Simulation summary

| Compound | Space group | System | Method | Remark | Result |
|---|---|---|---|---|---|
| Mg3RuO6 | No. 148 | at 300 K | DFT-r2SCAN | metallic, and in good metals electrons carry most of the heat; the lattice part leaves out scattering by electrons, so may be too high | a-axis κph within one 100 nm crystallite 2.8 W m⁻¹ K⁻¹; intragranular κ_lat along the b axis (grain size 100 nm) 2.8 W m⁻¹ K⁻¹; lattice thermal conductivity along the c axis within a single 100 nm grain 2.5 W m⁻¹ K⁻¹ |
| Ag2ZnSnTe4 | I-4 | - | r2SCAN and r2SCAN+rVV10 | - | highest infrared-active longitudinal optical mode frequency 190 cm-1 |